Computed values

| Compound | Case | Functional | Remark | Binding energy of the Au 4f7/2 photoemission line (zero at the Fermi level, calibrated using one measured line) [eV] | Gold 4f7/2 core-electron binding energy shift (ΔCEBE) from the same level in the substrate [eV] | Au 4f7/2 CLS in the initial-state approximation, relative to the substrate peak [eV] | Au 4f7/2 XPS shift due to final-state effects, measured from the substrate's own peak [eV] |
|---|---|---|---|---|---|---|---|
| bare Au(111) surface | surface Au atom (bonded to 9 Au, and to Si of the adsorbate; 0.1 Å above the adsorbate-free surface's top heavy atom) beside the adsorbed product of the step SiH2Cl2 → SiH2Cl* + Cl*, surface concentration Γ = 0.86 nm⁻² | r2SCAN ΔSCF on r2SCAN+rVV10 geometries | its lab check passed, but had no case like this; the real surface's full reconstruction is left out; the product may have lower forms | 84.27 | 0.33 | 0.53 | -0.20 |